First-principles data

Calculations on cesium rubidium fluoride (CsRb3F4) (Pm-3m, cubic) with AM05 (remark: doubtful: it includes the strain energy of another functional's geometry) yield a ΔH_mix relative to RbF (Fm-3m) and CsF (Fm-3m) of 10.46 meV per atom.